Calculated properties

We ran PBEsol on Mg substituting for Ga in beta-HGaO2 (Pmn21) (1 in 8) and found that its net spin moment of the cell is 0.999 μB and its largest spin moment on one atom is 0.145 μB.